According to DFT-r2SCAN, Er<sub>2</sub>O<sub>2</sub>S in P-3m1 (remark: without LO-TO splitting) has a highest optical phonon frequency at Γ of 488 cm-1. According to r²SCAN+U, CoSrF<sub>6</sub> in C2/m (remark: has imaginary modes; without LO-TO splitting) has a highest optical phonon frequency at Γ of 633 cm-1.